Calculated properties

monoclinic Ta4WTi2C7 [Cm, No. 8] / AM05 (remark: doubtful: it includes the strain energy of another functional's geometry) / E_form: -0.7 eV atom⁻¹
rhombohedral MnFeTi2O6 [R3, No. 146] / r2SCAN meta-GGA / E_form: -2.7 eV atom⁻¹
monoclinic CuInW2O8 [P2, No. 3] / DFT (PBEsol) / E_form: -1.9 eV atom⁻¹
orthorhombic NiCoB [Fmmm, No. 69] / revPBE (remark: doubtful: it includes the strain energy of another functional's geometry) / E_form: -0.2 eV atom⁻¹
tetragonal LiMn2Ge3 [I4_1/amd, No. 141] / DFT (PBE) / E_form: 0.0 eV atom⁻¹
MnRuCo2Ni4 [Pmm2] / PET-OMat-S (machine-learned potential) / E_form: 0.0 eV atom⁻¹
Ag2HgIn2S5 [P3m1] / PBE+D3(BJ) / E_form: -0.2 eV atom⁻¹
tetragonal SrZnOsO4 [I4mm, No. 107] / DFT (PBEsol) / E_form: -1.4 eV atom⁻¹